Computed values

Within PBE, monoclinic ordered Si0.75Ge0.25O2 (C2/m) is found to have an avg. distance from Si to its 6 NNs of 1.811 Å.
Within PBE, monoclinic Sn2SiGeO8 (Pm) is found to have an avg. distance from Si to its 6 NNs of 1.862 Å and an avg. distance from Ge to its 6 NNs of 1.943 Å.
Within PBEsol, orthorhombic Sn4Si3GeO16 (Immm) is found to have an avg. distance from Si to its 6 NNs of 1.831 Å.
Within r2SCAN, Hf3SiO8 (Immm) is found to have an avg. distance from Si to its 6 NNs of 1.842 Å.